Relaxed structures from a DFT study of the reaction N-H* + AlMe3 → N-AlMe2* + CH4 (first ligand exchange) on TiN(111), with a full layer of NH in the places of the next N

They can include metastable forms and reference structures, such as a clean host or a free molecule. Learned potentials proposed many of the starting structures, and made any amorphous part.

A slab (AlC2H17N48O12Ti48), relaxed in r2SCAN+rVV10 with the first 48 atoms held:
128
Lattice="10.3475 0 0 -5.1737 8.9612 0 0 0 27.5" pbc="T T F"
O 1.725 0 6
O 6.898 0 6
O -0.862 1.494 6
O 4.311 1.494 6
O 1.725 2.987 6
O 6.898 2.987 6
O -0.862 4.481 6
O 4.311 4.481 6
O -3.449 5.974 6
O 1.725 5.974 6
O -0.862 7.468 6
O 4.312 7.468 6
Ti 3.449 0 6.95
Ti 8.623 0 6.95
Ti 0.862 1.494 6.95
Ti 6.036 1.494 6.95
Ti -1.725 2.987 6.95
Ti 3.449 2.987 6.95
Ti 0.862 4.481 6.95
Ti 6.036 4.481 6.95
Ti -1.725 5.974 6.95
Ti 3.449 5.974 6.95
Ti -4.311 7.468 6.95
Ti 0.862 7.468 6.95
N 0 0 8.169
N 5.174 0 8.169
N 2.587 1.494 8.169
N 7.761 1.494 8.169
N 0 2.987 8.169
N 5.174 2.987 8.169
N -2.587 4.481 8.169
N 2.587 4.481 8.169
N 0 5.974 8.169
N 5.174 5.974 8.169
N -2.587 7.468 8.169
N 2.587 7.468 8.169
Ti 1.725 0 9.389
Ti 6.898 0 9.389
Ti -0.862 1.494 9.389
Ti 4.311 1.494 9.389
Ti 1.725 2.987 9.389
Ti 6.898 2.987 9.389
Ti -0.862 4.481 9.389
Ti 4.311 4.481 9.389
Ti -3.449 5.974 9.389
Ti 1.725 5.974 9.389
Ti -0.862 7.468 9.389
Ti 4.312 7.468 9.389
N 3.451 0 10.61
N 8.62 0 10.61
N 0.866 1.497 10.603
N 6.038 1.492 10.61
N -1.724 2.987 10.61
N 3.454 2.992 10.614
N 0.866 4.481 10.615
N 6.034 4.484 10.613
N -1.725 5.969 10.609
N 3.448 5.976 10.613
N 0.86 7.462 10.613
N 6.032 7.466 10.609
Ti 0.007 0.012 11.822
Ti 5.181 0.004 11.833
Ti 2.587 1.502 11.824
Ti 7.754 1.501 11.83
Ti 0.001 2.979 11.834
Ti 5.187 2.979 11.832
Ti 2.596 4.486 11.842
Ti 7.759 4.476 11.841
Ti -0.012 5.966 11.839
Ti 5.165 5.973 11.844
Ti -2.589 7.459 11.814
Ti 2.582 7.467 11.84
N 6.895 0.01 13.049
N 4.314 1.504 13.044
N 9.484 1.49 13.04
N 1.727 2.99 13.05
N -0.856 7.461 13.043
N 4.308 7.463 13.048
N -3.447 8.96 13.031
N 6.894 2.98 13.063
N -0.869 4.467 13.058
N 4.306 4.495 13.065
N -3.445 5.969 13.051
N 1.731 5.978 13.066
Ti -1.706 2.995 14.249
Ti -1.729 8.955 14.247
Ti 3.478 8.951 14.235
Ti 0.873 1.501 14.279
Ti 6.03 1.489 14.3
Ti 3.454 2.993 14.286
Ti 0.857 4.481 14.283
Ti 6.031 4.475 14.287
Ti -1.73 5.965 14.298
Ti -4.306 7.47 14.27
Ti 0.882 7.466 14.307
Ti 3.416 6.036 14.396
N 0.03 0.003 15.303
N 2.592 1.489 15.342
N -2.587 7.467 15.344
N -0.03 8.957 15.312
N -0.004 2.974 15.357
N 5.174 2.982 15.365
N 2.583 4.479 15.365
N 7.76 4.458 15.363
N -0.011 5.973 15.354
N 5.183 5.982 15.362
N 2.587 7.512 15.387
N 7.706 1.35 15.56
H 7.963 2.069 16.241
H 0.018 0.009 16.315
H 5.054 0.031 16.319
H 2.594 1.459 16.357
H 0.024 2.983 16.371
H 5.18 2.972 16.38
H -2.592 4.518 16.376
H 2.563 4.469 16.38
H 0.031 6 16.368
H 5.207 6.013 16.376
H -2.59 7.508 16.358
Al 2.471 8.739 16.843
H 0.156 7.833 17.853
H 9.817 0.829 17.993
H 4.729 8.036 18.041
C 0.916 8.583 18.097
C 4.033 8.883 18.097
H 5.556 0.571 18.249
H 1.31 8.31 19.081
H 3.664 8.893 19.127
